compound & space group & case & method & remark & result \\
\hline
amorphous In-Ga-Zn oxide (In:Ga:Zn = 10:1:1) & - & O atom (neighbours In at 2.12 Å (which has 6 O), In at 2.15 Å (6 O), In at 2.15 Å (6 O), In at 2.49 Å (6 O)), defect-free, quenched sample 6, 1 eV broadening, energy scale calibrated to ZnO's measured peak & LAK with a full core hole on r²SCAN geometries & such values missed their lab check; a learned potential made the glass & O K-edge absorption onset at a cross section of 0.25 Mb 531.01 eV; intensity-weighted mean energy of the O K-edge absorption (528–548 eV) 538.14 eV; O K-edge XAS peak position (1st of 2 peaks) 533.3 eV; energy position of oxygen K-edge XANES peak 2 of 2 537.9 eV \\
a-InZnO (In:Zn = 2:1) & - & Zn atom (bonded to 4 O; 3.74 Å from the defect) at an O vacancy holding two H (charge 0; as two H on metals; the missing O was bonded to 1 In and 2 Zn; nearest metals Zn at 2.0 Å, In at 2.1 Å, Zn at 2.3 Å, In at 3.4 Å and In at 3.4 Å) & DFT (r2SCAN) & not checked against measurements; a learned potential made the glass; with the core hole its sign may differ & initial-state Zn 1s binding energy relative to the average for zinc in the defect-free film -0.24 eV; initial-state Zn 1s core-level shift (CLS) from the same atom's binding energy in the pristine structure -0.04 eV \\
Si(100)-(2×1) with the dangling bond of each dimer atom saturated by H & - & band of the symmetric Si-O stretch of O bonded to C and Si (the higher in wavenumber of 2 such; one mode per cell) at the reacting site after the step Si-H* + SiPh(OMe)3 → Si-SiPh(OMe)2* + MeOH, A$_{cell}$ = 1.2 nm² & rev-vdW-DF2 & not checked against measurements; the product may have lower forms & IR band intensity per simulation cell (electric field along the surface normal) 4.6 km/mol \\
GaInZnO$_4$ & R3m & vanadium dopant on an In site, ordered cell, defect charge +1, 1 unpaired spin & DFT (r2SCAN) & - & V self-force constant along the softest principal axis 13.5 eV/Å²; intermediate principal on-site spring constant k$_{mid}$ of vanadium 17.5 eV/Å²; largest eigenvalue of the on-site force-constant matrix of V 19.2 eV/Å² \\
monoclinic HfO$_2$ & P2$_1$/c & $\mathrm{Zr_{Hf}}$-$\mathrm{La_{Hf}}$ pair, charge +2, spin 3/2, about C1 symmetry, nucleus: O with 1 Zr at 2.05 Å, 1 Hf at 2.22 Å, 1 O at 2.31 Å and 1 La at 2.36 Å, 5.96 Å from the atom with the most spin & hybrid DFT (HSE06) & - & ¹⁷O Fermi contact term -21.1 MHz; anisotropic ¹⁷O hyperfine coupling constant b (A∥ = a + 2b) -27.1 MHz; ¹⁷O NQCC -9.12 MHz; η$_{EFG}$ 0.08; Voronoi atomic spin population ρ 0.520 electrons; atomic s spin population ρ$_s$ (PAW sphere) 0.011 electrons \\
(2×2)-O/Ru(0001) (0.25 ML, hcp hollow) & - & O atom (bonded to C and Hf, and to Ru of the surface; one of 2 alike) of intact adsorbed Hf(OtBu)4, adsorbed at an areal density of 0.57/nm² & r²SCAN+rVV10 & a bond of the surface opens & O-C bond distance 1.47 angstrom; O-Hf bond distance 2.19 angstrom; adsorbate–surface O–Ru bond length 2.33 angstrom; perpendicular height above the outermost heavy atom of the adsorbate-free substrate 1.2 angstrom \\
CO dissociation (CO* → C* + O*) on Mo(110) with atomic bromine preadsorbed at 6.2 nm⁻² & - & lateral cell area: 1.12 nm² & rev-vdW-DF2 & the barrier may be too high, as the path starts above the reactants' lowest state & d$_{TS}$(C-O), breaking bond 1.78 angstrom; abs(ν$_{imag}$) at the TS, rigid slab 476 cm-1; net Bader charge on the adsorbate in the activated complex -1.82 e; ZPE(TS) − ZPE(reactant state) -0.05 eV \\
bare Pd(111) slab & - & C atom (in C2H5; bonded to 3 H and C) of the adsorbed product of the step ZnEt2 → ZnEt* + Et*, adsorbed at an areal density of 0.95/nm² & PBEsol ΔSCF on r²SCAN+rVV10 geometries & its lab check passed, but had no case like this; the product may have lower forms & C 1s binding energy (referenced to the Fermi level, calibrated to one measured line) 283.75 eV \\
bare W(110) slab & - & C atom (bonded to H and 2 C, and to 2 W of the surface; C-C 1.45 to 1.47 Å, C-surface W 2.37 to 2.52 Å) of intact adsorbed benzotriazole, adsorbed at an areal density of 0.88/nm² & r²SCAN+rVV10 & - & C-H bond distance 1.11 angstrom; perpendicular height above the outermost heavy atom of the adsorbate-free substrate 1.9 angstrom \\
OH/H-terminated Ge(100)-(2×1) (one of each per dimer, all OH on the same side of the dimer row) & - & C atom (in C2H6In; bonded to 3 H and In; one of 2 alike) of the adsorbed product of the step O-H* + InMe3 → O-InMe2* + CH4, adsorbed at an areal density of 0.78/nm² & r²SCAN+rVV10 & the product may have lower forms & C-H bond distance 1.09 angstrom; C-In bond distance 2.14 angstrom; perpendicular height above the outermost heavy atom of the adsorbate-free substrate 1.7 angstrom \\
a-GaZnO (Ga:Zn = 1:5) & - & Zn atom (bonded to 4 O; 3.46 Å from the defect) at an O vacancy (charge +2; the missing O was bonded to 1 Ga and 3 Zn; nearest metals Zn at 1.8 Å, Zn at 2.1 Å, Zn at 2.3 Å, Ga at 2.5 Å and Zn at 3.2 Å) & LAK on r²SCAN geometries & such values missed their lab check; a learned potential made the glass & C_Q (e²qQ/h) of ⁶⁷Zn 23.1 MHz \\
HfZrO4 & Pc & Al on Hf's site next to W on Hf's site, polar orthorhombic phase, Hf and Zr in alternate (001) planes, charge -2, spin 3/2, about C1 symmetry, nucleus: O with 1 Al at 1.87 Å and 2 Zr at 2.01 to 2.15 Å, 3.06 Å from the atom with the most spin & DD-PBE0 on HSE06 geometries & - & ¹⁷O Fermi contact term -4.85 MHz; anisotropic ¹⁷O hyperfine coupling constant b (A∥ = a + 2b) -1.32 MHz; ¹⁷O NQCC -1.22 MHz; Voronoi atomic spin population ρ 0.037 electrons \\
In-Ga-Zn oxide (amorphous, 2:3:1 metal atomic ratio) & - & O atom (bonded to 3 In and 1 Zn; 3.75 Å from the defect) at an O vacancy with one H 6.0 Å away (charge -1; as H on metal; the missing O was bonded to 1 In and 2 Ga; the metals nearest to the vacant site are In at 2.0 Å, Zn at 2.3 Å, Ga at 2.5 Å, Ga at 3.0 Å and In at 3.1 Å) & LAK on r²SCAN geometries & such values missed their lab check; a learned potential made the glass; it may ionize in a larger cell; metals trap two of the electrons, and in HSE06 such forms are almost never as stable as charge +1 & nuclear quadrupole coupling constant C_Q of ¹⁷O -2.45 MHz \\
ferromagnetic Ni(100) slab with one Sn-for-Ni substitution 3.4 Å below the surface & - & - & r²SCAN+rVV10 on rescaled rev-vdW-DF2 geometries & the same calculation in rev-vdW-DF2 missed its lab check on pure metals & defect formation energy of substitutional Sn at Ni site, referenced to solid α-Sn and ferromagnetic elemental Ni 0.10 eV; energy of segregation from the corresponding site 5.2 Å deep to this site (negative if favorable) 0.01 eV \\
alpha-quartz SiO$_2$ & P3$_2$21 & $\mathrm{Li_{i}}$-$\mathrm{N_{O}}$ pair, charge +1, spin 1/2, about C1 symmetry, nucleus: Si with 3 O at 1.59 to 1.64 Å, 1 N at 1.72 Å and 1 Li at 2.58 Å, 1.72 Å from the atom with the most spin & PBEsol on HSE06 geometries & the isotropic part lacks core polarization & ²⁹Si isotropic hyperfine coupling constant 31.4 MHz; anisotropic ²⁹Si hyperfine constant b (A∥ = a + 2b) -0.57 MHz \\
wurtzite AlN & P6$_3$mc & $\mathrm{Y_{Al}}$-$\mathrm{Hf_{Al}}$ pair, charge -1, spin 1, about Cs symmetry, nucleus: Al with 4 N at 1.88 to 1.90 Å, 5.44 Å from the atom with the most spin, mean of 2 alike & r²SCAN on HSE06 geometries & the isotropic part lacks core polarization & isotropic hyperfine parameter a for ²⁷Al 7.80 MHz; axial part b of the aluminum-27 hyperfine interaction (A∥ = A$_{iso}$ + 2b) 0.45 MHz \\
C_Si defect near the SiO$_2$/4H-SiC interface, polar-face model 3 & - & 0.8 Å into 4H-SiC from interface 1, the Si face (0001) against SiO$_2$, site bonded to 3 C + 1 O & HISS & one site in one model; a metastable level in HSE06; the same calculation in HSE06 missed its lab check & +1/0 CTL referenced to the 4H-SiC VBM 0.29 eV \\
WC & P$\bar{6}$m2 & WC-type, uniaxial compression along [10$\bar{1}$0], other stress components relaxed & DFT (r2SCAN) & - & transverse strain perpendicular to the loading direction and to [$\bar{1}$2$\bar{1}$0] at 12% compressive strain 0.9 %; transverse strain perpendicular to the loading direction and to [$\bar{1}$2$\bar{1}$0] at 14% compressive strain 0.8 % \\
(10$\bar{1}$0) surface of LaCl$_3$ & - & ligand transfer Cl* + Al(CH3)3 → CH3* + AlCl(CH3)2, which hands CH3 to a top La atom (originally bonded to 8 Cl), A = 1.96 nm² per surface cell & RPBE//r²SCAN+rVV10 & not checked against measurements & adsorption energy before reaction (negative if bound) 0.14 eV; reaction energy from the separated reactants to the separated products 0.99 eV; energy of the adsorbed products relative to the separated reactants, before desorption 1.44 eV; desorption energy of the volatile product -0.44 eV \\
loss of one H atom from adsorbed HCOOH to the Rh(211) surface, leaving COOH* and H*, at a chlorine precoverage of 5.6 atoms per nm² & - & lateral cell area: 1.07 nm² & harmonic transition-state theory on rev-vdW-DF2 & this method missed its lab check on clean surfaces' barriers; the barrier may be too high, as the path starts above the reactants' lowest state; any barrier to entering the layer is left out & common logarithm of the reaction probability per surface collision from the gas phase at 300 °C, layer blocking not included -4.6 \\
bilayer of GaSe-type Ga2SSe (S-Ga-Ga-Se from the bottom) in AbbA BccB stacking & - & stacking notation starts at the bottom, capitals mark anions & DFT (LDA) & not checked against measurements & E$_v$ vs. top-surface vacuum level -5.626 eV; CBM energy referenced to the top-surface vacuum level -3.940 eV \\
•N≡Si2Al dangling bond with an added H, near the interface of Si$_3$N$_4$ on polar-face Al$_{0.25}$Ga$_{0.75}$N & - & 1.1 Å into the a-Si$_3$N$_4$ layer from interface 1 with the (0001) metal face of Al$_{0.25}$Ga$_{0.75}$N & HISS & one site in one model; a lower structure may be missing; not checked against measurements & binding energy relative to an isolated H atom with the Fermi level at midgap of Al$_{0.25}$Ga$_{0.75}$N (positive = bound) 3.80 eV; energy cost of removing the bound H as a free atom with E$_F$ at the conduction band edge of Al$_{0.25}$Ga$_{0.75}$N 1.50 eV \\
aqueous cleavage of the Si-O bond of Si(OH)2-O in the ring Si(OH)2O(SiH2O)2 (a cluster model of strained SiO2) by HO2⁻ (keeping its O-O bond) & - & 1 M etchant, 3 more waters treated explicitly, associative channel & PBE0-D3(BJ)/SMD//B3LYP-D4 & this method missed its lab check; the change with temperature is unreliable & decadic logarithm of the Eyring–Polanyi rate per bond in s⁻¹ at 80 °C with etchant at 1 mol dm⁻³ 4.0 \\
reaction SiH3CH3* → SiH2CH3* + H* on Si-terminated C54-TiSi2(111) precovered with 3.9 (Cp) per nm² & - & lateral cell area: 1.82 nm² & harmonic transition-state theory on RPBE//rev-vdW-DF2 & the layer has a lower arrangement that the search missed; the reactant is unbound in this method, so this means little & log10 of the forward rate constant in s⁻¹ at 200 °C -8.3; log10 of the forward rate constant in s⁻¹ at 300 °C -5.0; log10 of the forward rate constant in s⁻¹ at 400 °C -2.7 \\
Ga-doped monoclinic ZrO$_2$ (P21/c) with Ga on 6.25% of cation sites and charge-compensating vacancies on 1.56% of O sites & - & epitaxially strained to the (001) plane of the polar phase at +2% biaxial strain, in its own lowest-energy orientation, single Zr$_{30}$Ga$_2$O$_{63}$ SQS & r²SCAN+rVV10 & - & Bader charge of Ga (average) 2.00 e \\
wurtzite ZnO, clean (10$\bar{1}$0) surface & - & ordered monolayer of the thiol C6HF5S (R-SH → RS* + H*, R = pentafluorophenyl, H* on a surface anion), packing density 2.98 molecules/nm², 1 per supercell & rev-vdW-DF2 & this kind of calculation missed its lab check; such changes were mostly too negative & work function change upon coating (vacuum level shift, no band bending) 0.26 eV \\
SiFI3* dissociation to SiFI2* + I* over Si-terminated HfSi(210) (lattice constants b < c < a) & - & - & harmonic transition-state theory on optB88-vdW//rev-vdW-DF2 & the same calculation in rev-vdW-DF2 missed its lab check on barriers; an adsorbate has partly split; it probably has a faster way to split; no saddle, as the path falls straight to the products & log10 of the forward rate constant in s⁻¹ at 200 °C 11.0; log10 of the forward rate constant in s⁻¹ at 300 °C 11.2; log10 of the forward rate constant in s⁻¹ at 400 °C 11.3 \\
beta-Si$_3$N$_4$ & - & point defect $\mathrm{Re_{Si}}$, charge +2, spin 1/2, about Cs symmetry, nucleus: Si with 4 N at 1.71 to 1.79 Å, 3.17 Å from the atom with the most spin & r²SCAN on HSE06 geometries & - & Voronoi atomic spin population ρ 0.007 electrons \\
Hf$_{0.5}$Zr$_{0.5}$O$_2$ (polar orthorhombic, No. 29) doped with La on 3.12% of cation sites and F on 1.56% of anion sites & - & stress-free, one SQS (Zr$_{16}$Hf$_{15}$LaO$_{63}$F), homogeneous switching, polar layers become spacers and spacers become polar & r²SCAN+rVV10 & not checked against measurements & end-point energy difference of the switching path (final minus initial) at fixed dopant arrangement 14.4 meV per formula unit; spontaneous polarization P$_s$ (half the switched charge along c) 51.7 μC/cm2 \\
Al replacing one Sn atom in isolated 1L puckered SnS & - & - & dielectric-dependent range-separated hybrid r²SCAN & - & favoured charge state q for E$_F$ in the middle of the gap 1 e; most positive thermodynamically stable charge 1 e; most negative stable charge state -1 e \\
InSb (space group F-43m) doped with 9.0×10²⁰ cm⁻³ Si occupying 6.25% of the Sb sublattice & - & without spin-orbit coupling, r2SCAN+rVV10 cell size and shape kept as before doping, periodically spaced neutral dopants & LAK on r²SCAN geometries & the same calculation in HSE06 missed its lab check & calculated band gap change of the undoped host at the same hole concentration in a jellium background -0.004 eV; increase in the absorption threshold energy on adding the same number of holes to the undoped host in jellium 0.595 eV; Drude effective mass of the pure host with as many valence-band holes on a homogeneous negative background 0.408 m0; unscreened intraband plasma energy ħω_p of the undoped host cell charged with an equal number of holes in jellium 1.75 eV \\
zinc-blende BAs & - & point defect $\mathrm{Mn_{B}}$, overall spin moment 3 μB when the defect charge is +1, 4 μB when it is 0 & HISS & may be a broken-symmetry spin state; the carrier changes its orbital on the way; such barriers missed their lab check, and real ones can be far lower & classical barrier for hole capture at charge state 0 (configuration-coordinate diagram) 0.00 eV; Marcus barrier for valence-band hole capture by the 0 charge state 0.00 eV \\